DFT results

## Ta4Co7Ag (space group R-3m), -1% uniaxial strain along [1-100]
r2SCAN results
atomic volume: 13.4 Å3/atom

## Ni7Co (space group R-3m)
r2SCAN results
magnetic moment: 0.79 Bohr magnetons per atom